V3CoNi2Si3 [P3m1] by MACE-MPA-0 (machine-learned potential) -> bulk modulus B0 140 GPa
SrCa2Zn2 [I4/mmm, no. 139] by HSE06 -> bulk modulus B0 24 GPa
CaBi2S4 [R-3m, no. 166] by rVV10 -> bulk modulus B0 41 GPa
Ti2TaGe2 [P4/mbm, no. 127] by HSE06 -> bulk modulus B0 170 GPa
CrCo5 [Cm] by MACE-MPA-0 (machine-learned potential) -> bulk modulus B0 209 GPa
Ti5Mo2C7 [R-3m, no. 166] by PBEsol -> bulk modulus B0 293 GPa
Mg6Sn2O [P-3m1, no. 164] by SevenNet-l3i5 (machine-learned potential) -> bulk modulus B0 65 GPa
SrGaAlS4 [P4/nbm] by PBEsol -> bulk modulus B0 39 GPa
Ba3Li2ZnCd3Ga6 [C2, no. 5] by PET-OMAD-S (machine-learned potential) -> bulk modulus B0 37 GPa
HfSn2SiO8 [Immm, no. 71] by PBEsol -> bulk modulus B0 210 GPa
CrAsSe [P2_13, no. 198] by PBEsol -> bulk modulus B0 100 GPa
ordered Sr0.5Ca0.5SeS [Pnc2, no. 30] by r2SCAN -> bulk modulus B0 52 GPa
YCo2Ge2 [P4/nmm] by MACE-MPA-0 (machine-learned potential) -> bulk modulus B0 127 GPa
CaZrNb2O8 [I-4m2, no. 119] by r2SCAN -> bulk modulus B0 144 GPa
PtAgCu2 [I4/mmm, no. 139] by MACE-MPA-0 (machine-learned potential) -> bulk modulus B0 139 GPa
LaAgSi [Cmcm, no. 63] by r2SCAN -> bulk modulus B0 80 GPa
Pt6Ag3AuCu4 [P1] by EAM (force field) -> bulk modulus B0 198 GPa
LaAlGe2 [P-3m1, no. 164] by HSE06 -> bulk modulus B0 71 GPa
RbKNaCuF6 [F-43m, no. 216] by vdW-DF2 -> bulk modulus B0 47 GPa
Zn7S2Te5 [R3m, no. 160] by SevenNet-l3i5 (machine-learned potential) -> bulk modulus B0 49 GPa
ordered Ba0.5Sr0.5Al2O4 [P1, no. 1] by SevenNet-0+D3(BJ) (machine-learned potential) -> bulk modulus B0 77 GPa
ordered Sn0.125Si0.375Ge0.5C [Fmm2, no. 42] by PET-OMat-S (machine-learned potential) -> bulk modulus B0 171 GPa
ordered In0.25Al0.75As0.75Sb0.25 [P3m1, no. 156] by PBEsol -> bulk modulus B0 62 GPa
ZrTi2TaGe2 [P4mm, no. 99] by PET-MAD-S 1.6 (machine-learned potential) -> bulk modulus B0 131 GPa
YScGa [Pnma, no. 62] by PBEsol -> bulk modulus B0 67 GPa
GaAl3As2PBi [Cm, no. 8] by HSE06 -> bulk modulus B0 68 GPa
Zr4PdAg [P4/mmm, no. 123] by SevenNet-l3i5 (machine-learned potential) -> bulk modulus B0 104 GPa
Li2SnPb3Cl10 [P1, no. 1] by MACE-MPA-0 (machine-learned potential) (remark: doubtful: it relaxed to a cell whose proportions differ from the given one's by over 8%) -> bulk modulus B0 16 GPa
RbScF2Cl2 [P4/mmm, no. 123] by PET-MAD-S 1.6 (machine-learned potential) -> bulk modulus B0 44 GPa
W2Fe3P [P6_3/mmc, no. 194] by SevenNet-0 (machine-learned potential) -> bulk modulus B0 220 GPa
BaSrSi [Pnma, no. 62] by MACE-MPA-0 (machine-learned potential) -> bulk modulus B0 31 GPa
Mo2W2PdPt7 [Pmm2, no. 25] by PET-OMat-S (machine-learned potential) -> bulk modulus B0 264 GPa